Simulation summary

| Compound | System | Theory | Remark | Result |
|---|---|---|---|---|
| a free-standing (-101) film of 8 cation layers cut from monoclinic (P21/c) ZrO2 | in-plane lattice relaxed, with areas as cut, bare | HSE06 on r2SCAN+rVV10 geometries | not checked against measurements; the k-mesh can miss a band edge | ionization energy averaged over both surfaces 7.58 eV; electron affinity referenced to the mean vacuum level of the two surfaces 2.08 eV; calculated energy gap (counting any surface states) 5.5 eV |
| substrate-free Hf0.5Zr0.5O2 film with a thickness of 3 cation layers, cut parallel to the (010) plane of the polar Pca21 crystal | Ps along c, interleaved Hf and Zr atomic layers, nothing adsorbed | one-shot HSE06 on r2SCAN+rVV10 orbitals and geometries | not checked against measurements; it may have no barrier to the lower form; only metastable; the k-mesh can miss a band edge | IE (higher-E_vac face) 8.09 eV; ionization energy (IE) on the side with the lower vacuum energy 7.95 eV; electron affinity (EA) at the higher-vacuum-level face 3.26 eV; electron affinity of the surface with the lower vacuum level 3.11 eV; calculated energy gap (counting any surface states) 4.8 eV |
| substrate-free HfO2 film with a thickness of 8 cation layers, cut parallel to the (101) plane of the polar Pca21 crystal | P ∥ c, NH2⁻(ads) on the P+ face and H⁺(ads) on the P− face, 1 of each per 36 Å² cell | HSE06 on r2SCAN+rVV10 geometries | this method missed its lab check; sensitive to the arrangement of H; the k-mesh can miss a band edge | bulk-referenced ionization potential of the positively polarized surface 7.22 eV; ionisation energy from the bulk band edge (polarisation's negative face) 6.79 eV |